PET-OMat-S+D3(BJ) (machine-learned potential) predicts that SrCa₂Te₃ (#71) has a formation enthalpy of -1.7 eV per atom.
PET-OMAD-S (machine-learned potential) gives HfZr₂CN₂ (#139) a formation enthalpy of -1.7 eV per atom.
MACE-MPA-0 (machine-learned potential) predicts that InSbTe₂ (#166) has a formation enthalpy of -0.2 eV per atom.
vdW-DF-C09 gives Ti₂Cr₂CuTe₈ (#44) (remark: doubtful: it includes the strain energy of another functional's geometry) a formation enthalpy of -0.3 eV per atom.
MS2 predicts that Cu₃ScAl₂SiSe₈ (#81) (remark: doubtful: it includes the strain energy of another functional's geometry) has a formation enthalpy of -0.7 eV per atom.
Experiment gives HfCl4 (P2/c) a formation enthalpy of -236.66 kcal/mol (298 K, chlorination calorimetry). PET-OMat-S+D3(BJ) (machine-learned potential) predicts that hafnium tetrachloride (#13) has a formation enthalpy of -2.1 eV per atom.
DFT-r2SCAN gives ordered Ge₂.₅Si₁.₅C (#44) a formation enthalpy of 0.4 eV per atom.
DFT-HSE06 gives IrCo (#166) (remark: doubtful: it includes the strain energy of another functional's geometry) a formation enthalpy of 0.0 eV per atom.
DFT-PBEsol predicts that UBN (Cmcm) has a formation enthalpy of -1.1 eV per atom.
PET-OMat-S (machine-learned potential) predicts that Hf₂TaSe₄Te₂ (#12) (remark: doubtful: it includes the strain energy of another functional's geometry) has a formation enthalpy of -1.0 eV per atom.
r2SCAN+D3(BJ)-ATM+SOC gives Mg₄Rh₅Ge (#123) (remark: doubtful: it includes the strain energy of another functional's geometry) a formation enthalpy of -0.5 eV per atom.
SOGGA gives Ni₃Pt₅Si₈Ge₈ (#139) (remark: doubtful: it includes the strain energy of another functional's geometry) a formation enthalpy of -0.4 eV per atom.
vdW-DF-cx predicts that CaMgLa₂ (#99) (remark: doubtful: it includes the strain energy of another functional's geometry) has a formation enthalpy of 0.0 eV per atom.
DFT-PBEsol gives ordered Mg₀.₂Cd₀.₆Hg₀.₂Se₀.₂Te₀.₈ (#1) a formation enthalpy of -0.5 eV per atom.
DFT-HSE06 gives La₂PdGa (#123) (remark: doubtful: it includes the strain energy of another functional's geometry) a formation enthalpy of -0.7 eV per atom.
r2SCAN+D3(BJ) predicts that PNF2 (Cmc21) has a formation enthalpy of -1.9 eV per atom.
r2SCAN-L predicts that ScRhCu₂ (#139) (remark: doubtful: it includes the strain energy of another functional's geometry) has a formation enthalpy of -0.4 eV per atom.
rVV10 predicts that a sheet of ordered WSe₀.₅Te₁.₅ (#8) (thickness 1 layer) has a formation enthalpy of 0.0 eV per atom.
N12 predicts that Y8Ni (P-62m) (remark: doubtful: it includes the strain energy of another functional's geometry) has a formation enthalpy of 0.0 eV per atom.
rev-vdW-DF2 predicts that ScZrRh₂ (#225) (remark: doubtful: it includes the strain energy of another functional's geometry) has a formation enthalpy of -0.9 eV per atom.
DFT-HSE06 gives AgCuIn₂Te₂S₂ (#42) (remark: doubtful: it includes the strain energy of another functional's geometry) a formation enthalpy of -0.5 eV per atom.
DFT-PBEsol gives LaZnAl (Pnma) a formation enthalpy of -0.4 eV per atom.
DFT-HSE06 gives Pd₂SnPbF₁₂ (#166) a formation enthalpy of -1.7 eV per atom.
DFT-r2SCAN predicts that VCoPtPd (#119) (remark: doubtful: it includes the strain energy of another functional's geometry) has a formation enthalpy of -0.3 eV per atom.
DFT-r2SCAN gives Fe₂CrCSn (#123) (remark: doubtful: it includes the strain energy of another functional's geometry) a formation enthalpy of 0.2 eV per atom.
DFT-HSE06 predicts that BaMg₂Bi₂ (#139) has a formation enthalpy of -0.7 eV per atom.
AM05 predicts that HfTiNbMn₃ (#139) (remark: doubtful: it includes the strain energy of another functional's geometry) has a formation enthalpy of -0.1 eV per atom.
DFT-r2SCAN gives Sc4BiTeSe2 (I-4m2) a formation enthalpy of -1.4 eV per atom.
MACE-MPA-0 (machine-learned potential) gives Ag₂SiTe₃ (#9) a formation enthalpy of -0.1 eV per atom.
DFT-HSE06 gives Y₅Ge₄ (#12) a formation enthalpy of -0.9 eV per atom.
DFT (LDA) gives Sb₂CrS₆ (#12) (remark: doubtful: it includes the strain energy of another functional's geometry) a formation enthalpy of -0.4 eV per atom.
r2SCAN+SOC predicts that Hf₃ZrIn₃ (#176) (remark: doubtful: it includes the strain energy of another functional's geometry) has a formation enthalpy of -0.2 eV per atom.